When Na2Ba2Po2O (space group I4/mmm) is calculated with G0W0@r2SCAN (with r2SCAN's spin-orbit coupling added), the computed G0W0+SOC direct band gap is 2.41 eV and the computed minimum direct gap minus fundamental gap from G0W0 with spin-orbit coupling is 0.04 eV.
We ran r²SCAN on Pt2InSb (space group P-6m2) and found that its intraband plasma energy at the r2SCAN level is 6.61 eV, its r2SCAN square-wire resistivity ρ (w = 8 nm, T = 300 K) is 16.4 micro-ohm cm, its Ziman resistivity ρe-ph at T = 77 K (r²SCAN) is 2.04 micro-ohm cm, its r2SCAN phonon-limited TCR at room temperature is 0.35 % per K, its r2SCAN Drude scattering time τ at room temperature is 11.3 fs and its ratio of the largest to the smallest principal resistivity is 3.09.
When Li3AlF6 (space group C2/m) is calculated with r²SCAN, the net spin moment is 0.00 μB/atom.
When TaMg2N3 (space group C2/c, no. 15) is calculated with r²SCAN, the computed Kane energy parameter of the lowest vertical band-to-band transition is 0.21 eV.
When Sc2YS3 (space group P63/mmc, no. 194) is calculated with r²SCAN, the volume per atom is 18.9 Å³ per atom.
We ran r²SCAN on InBF4 (space group R3m, no. 160) and found that its computed band gap is 4.84 eV.
We ran r²SCAN on LiInAlP2 (space group R-3m) and found that its net spin moment is 0.00 μB/atom.
We ran r2SCAN, at 300 K with vibrations on Be2CaP2 (space group P-3m1, no. 164) and found that its mean atomic volume at room temperature (r²SCAN, lattice vibrations included) is 16.25 Å³ per atom.